DFT results

- TiPtSi in F-43m: GAM formation energy from the elements -0.56 eV atom⁻¹
- P2Te2O7 in C2/m: r2SCAN calculated band gap Eg 1.80 eV
- ordered Mg0.75Zn0.25O in Pmmm, +2.4% biaxial strain in the (001) plane, other dimensions held: PET-OMAD-S (machine-learned potential) E_strained − E_unstrained 12.97 meV atom⁻¹, mean biaxial stress (tension positive) 8.521 GPa
- TiPtCuAl in F-43m: r2SCAN mass density 9.697 g/cm³, average nearest-neighbor distance 2.647 Å, cell parameter a 6.113 Å, mean distance d_avg of the 8 nearest atoms from the Pt site 2.647 Å